First-principles data

lead(II) selenide [R-3m, rhombohedral]
functional: rVV10
remark: without LO-TO splitting
highest phonon wavenumber at q = 0 (without LO–TO splitting): 169 cm-1

GeLaO6Ta [P-31c, trigonal]
functional: PBEsol
bulk modulus: 150 GPa

BaCd4La [F-43m], on the lattice of BaMg4La
functional: PBEsol
computed band-gap energy: 0.00 eV

Mo4NbRu [Cmmm, orthorhombic]
functional: HISS
computed band-gap energy: 0.00 eV

AgO2Y [C2/m, monoclinic]
functional: r²SCAN
ΔEf: -2.49 eV/atom

MoO4Pt [I41md, tetragonal], on the lattice of MnPtO4
functional: MACE-MPA-0 (machine-learned potential)
lowest ω_opt(Γ) (< 0 if imaginary): -94.93 cm-1

Ca3NaZn2 [P4mm, tetragonal]
functional: PET-OMat-S (machine-learned potential)
bulk modulus: 16 GPa

Hf3SSe2Te3 [P3m1]
functional: MS-B86bl
D(E) averaged from about 0.2 eV below to about 0.2 eV above EF: 0.184 states/eV per atom

Co2Ge2Pb [P-3m1, trigonal]
functional: PBEsol
ΔEf: 0.10 eV/atom

AlSc2Zn [P4/mmm, tetragonal]
functional: HSEsol
cell volume per atom: 18.5 Å^3/atom

Sn2Si3Ge3 [Cm]
functional: SCAN
remark: doubtful: it includes the strain energy of another functional's geometry
enthalpy of mixing ΔH_mix from the Cm end members SnSi3 and SnGe3: -5.454 meV atom⁻¹

Mo5Ti [Cmmm, orthorhombic]
functional: HSE03
D(E) averaged from about 0.2 eV below to about 0.2 eV above EF: 0.395 states/eV per atom

NbRu3 [I4/mmm, tetragonal]
functional: r²SCAN
ΔEf: -0.09 eV/atom

AgAu [Pmma, orthorhombic], on the lattice of PdAu
functional: r²SCAN
D(E) averaged from about 0.2 eV below to about 0.2 eV above EF: 0.235 states/eV per atom
average Fermi velocity: 12.62 10⁵ m/s

Au3Pt2 [R-3m, rhombohedral]
functional: HSE06
cell volume per atom: 16.4 Å^3/atom

AlCoIrTi [F-43m, cubic], on the lattice of HfIrCoAl
functional: PET-OMat-S (machine-learned potential)
lowest ω_opt(Γ) (< 0 if imaginary): 143.1 cm-1

CuAu-ordered AgInSe2 [P-4m2]
functional: LDA
remark: doubtful: it includes the strain energy of another functional's geometry
ΔEf: -0.32 eV/atom
lab value: AgInSe2 (I-42d): formation enthalpy = -241.8 kJ/mol

Cu2PdPt [Fm-3m, cubic]
functional: PBEsol
bulk modulus: 206 GPa

Ag5Pt [Cmmm, orthorhombic]
functional: SevenNet-0 (machine-learned potential)
isotropic shear modulus μ (Hill approximation): 22.10 GPa
Hill-averaged Young's modulus: 62.06 GPa
Poisson's ratio (Hill): 0.404
speed of sound (longitudinal, polycrystalline): 3.434 km/s
transverse acoustic velocity vT in polycrystalline form: 1.379 km/s
Debye temperature from elastic constants: 179.2 K

PRhZr [F-43m, cubic]
functional: HSE06
computed band-gap energy: 1.90 eV

NbNiPd [I4mm, tetragonal]
functional: r²SCAN
cell volume per atom: 14.5 Å^3/atom

Au4Cs3I2Rb3 [C2/m, monoclinic]
functional: MS1
conduction-band effective mass: 0.58 m0

Hf2N6Nb3Ta [R32, rhombohedral]
functional: HSE06
computed band-gap energy: 0.00 eV

AlIn4P2Sb3 [Cm, monoclinic]
functional: HSE06
remark: doubtful: it includes the strain energy of another functional's geometry
enthalpy of mixing ΔH_mix from the Imm2 end members In4AlSb5 and In4AlP5: 36.73 meV atom⁻¹